Q: What does PET-MAD-S 1.6 (machine-learned potential) give for CaCu2SeS (C2/m)?
A: The G_Hill is 33.56 GPa, the Hill-averaged Young's modulus is 87.09 GPa, the maximum phonon frequency at Γ (simulation cell) is 287.9 cm-1, the ΔH_mix relative to CaCu2S2 (P-3m1) and CaCu2Se2 (P-3m1) is 4.748 meV per atom, the ν_H is 0.298 and the polycrystalline P-wave velocity is 4.809 km/s.

Q: What does DFT-LDA give for tetragonal Cd2HgS2Se (#119)?
A: The G_Hill is 16.59 GPa, the Hill-averaged Young's modulus is 45.87 GPa, the elastic modulus C11 is 94.62 GPa, the elastic modulus C12 is 42.86 GPa and the elastic modulus C13 is 58.83 GPa.

Task: estimate the PET-OMat-S (machine-learned potential) result for monoclinic Zn2HgS3 (#5).
Answer: G_Hill 26.28 GPa, Hill-averaged Young's modulus 67.24 GPa, ν_H 0.279, polycrystalline P-wave velocity 3.854 km/s, transverse acoustic velocity v_T in polycrystalline form 2.133 km/s and Debye temperature (elastic) 258.6 K

Task: estimate the PET-OMAD-S (machine-learned potential) result for Mg5GaSn (P4/mmm).
Answer: G_Hill 16.19 GPa, Hill-averaged Young's modulus 42.97 GPa, elastic modulus C11 70.81 GPa, elastic modulus C12 19.13 GPa, elastic modulus C13 34.42 GPa and elastic modulus C33 54.87 GPa

Q: What does DFT (PBEsol) give for Sc2AlN3 (P2/m)?
A: The G_Hill is 165.2 GPa, the Hill-averaged Young's modulus is 396.6 GPa, the ν_H is 0.200, the polycrystalline P-wave velocity is 10.18 km/s and the transverse acoustic velocity v_T in polycrystalline form is 6.233 km/s.

Task: estimate the MACE-MPA-0 (machine-learned potential) result for monoclinic ZnAuLu2 (#6).
Answer: G_Hill 15.26 GPa, Hill-averaged Young's modulus 42.67 GPa, ν_H 0.398, polycrystalline P-wave velocity 2.812 km/s, transverse acoustic velocity v_T in polycrystalline form 1.159 km/s and Debye temperature (elastic) 138.6 K

Q: What does DFT (PBEsol) give for tetragonal Ga2AsBi (#122)?
A: The G_Hill is 30.17 GPa, the Hill-averaged Young's modulus is 76.12 GPa, the elastic modulus C11 is 81.53 GPa, the elastic modulus C12 is 38.40 GPa, the elastic modulus C13 is 39.61 GPa and the elastic modulus C33 is 80.05 GPa.

Task: estimate the DFT-LDA result for monoclinic Sn5S2Te3 (#8).
Answer: G_Hill 25.64 GPa, Hill-averaged Young's modulus 64.17 GPa, ν_H 0.251, polycrystalline P-wave velocity 3.506 km/s, transverse acoustic velocity v_T in polycrystalline form 2.021 km/s and Debye temperature (elastic) 221.3 K

Q: What does PET-MAD-S 1.6+D3(BJ) (machine-learned potential) give for rhombohedral Al4InAs4Sb (#160)?
A: The G_Hill is 33.03 GPa, the Hill-averaged Young's modulus is 84.32 GPa, the elastic modulus C11 is 111.2 GPa, the elastic modulus C12 is 40.74 GPa, the elastic modulus C13 is 34.02 GPa and the elastic modulus C33 is 126.0 GPa.

Q: What does PET-OMAD-S (machine-learned potential) give for tetragonal Cu3Au5 (#123)?
A: The G_Hill is 34.12 GPa, the Hill-averaged Young's modulus is 95.44 GPa, the elastic modulus C11 is 208.1 GPa, the elastic modulus C12 is 129.1 GPa, the elastic modulus C13 is 142.0 GPa and the elastic modulus C33 is 171.0 GPa.

Q: What does rVV10 give for triclinic AuAsSe4 (#2)?
A: The G_Hill is 7.99 GPa, the Hill-averaged Young's modulus is 21.12 GPa, the maximum phonon frequency at Γ (simulation cell) is 278.0 cm-1 and the ν_H is 0.321.

Task: estimate the DFT (PBEsol) result for CsLiS (P-6m2).
Answer: G_Hill 16.13 GPa, Hill-averaged Young's modulus 40.23 GPa, elastic modulus C11 51.07 GPa, elastic modulus C12 18.13 GPa and elastic modulus C13 11.74 GPa